Computed values

## GeTeSe4 (Cmmm), at 1.5 GPa
MS2 results
electronic density of states near the Fermi level (within about 0.2 eV): 0.481 states/eV per atom

## Re2B (I4/mcm, tetragonal)
SCAN results
electronic density of states near the Fermi level (within about 0.2 eV): 0.389 states/eV per atom

## HfMgCaGe2 (Cmmm, orthorhombic), (001) in-plane biaxial strain of +2%
PBE results
electronic density of states near the Fermi level (within about 0.2 eV): 0.319 states/eV per atom
energy difference ΔE with respect to the unstrained lattice: 6.780 meV atom⁻¹
mean in-plane stress σ∥ (positive = tensile): 2.363 GPa

## CdSnS2 (P4mm)
rev-vdW-DF2 results
remark: doubtful
electronic density of states near the Fermi level (within about 0.2 eV): 0.130 states/eV per atom

## HgInNaK (P4/nmm, tetragonal)
PW91 results
electronic density of states near the Fermi level (within about 0.2 eV): 0.585 states/eV per atom

## TiFeLaSrO6 (F-43m, cubic), -0.75% uniaxial deformation along [111]
LAK results
electronic density of states near the Fermi level (within about 0.2 eV): 0.539 states/eV per atom
spin polarisation of the electronic states near the Fermi level: -35.83 %
maximum atom-resolved spin moment: 2.269 Bohr magnetons

## TiN (Fm-3m), on the lattice of ZrN
PBE results
electronic density of states near the Fermi level (within about 0.2 eV): 0.585 states/eV per atom
mean carrier speed at the Fermi energy: 5.471 10⁵ m/s

## Ni2Zn2SbAs (P4mm), -0.5% uniaxial strain along [001]
PBEsol results
electronic density of states near the Fermi level (within about 0.2 eV): 0.406 states/eV per atom
energy difference ΔE with respect to the unstrained lattice: 0.074 meV atom⁻¹
uniaxial stress (tension positive): -0.639 GPa

## Li3WCl6 (Fm-3m)
LAK results
electronic density of states near the Fermi level (within about 0.2 eV): 0.952 states/eV per atom

## Ta3ZrSi4 (Pmm2, orthorhombic)
PBEsol results
electronic density of states near the Fermi level (within about 0.2 eV): 0.449 states/eV per atom

## RhIr (P4/mmm, tetragonal), (001) in-plane biaxial strain of -0.75%
vdW-DF-cx results
electronic density of states near the Fermi level (within about 0.2 eV): 1.101 states/eV per atom
mean carrier speed at the Fermi energy: 6.194 10⁵ m/s
energy difference ΔE with respect to the unstrained lattice: 2.989 meV atom⁻¹
mean in-plane stress σ∥ (positive = tensile): -4.736 GPa

## fcc Ir, under 4 GPa pressure
PBE results
electronic density of states near the Fermi level (within about 0.2 eV): 0.923 states/eV per atom
mean carrier speed at the Fermi energy: 7.861 10⁵ m/s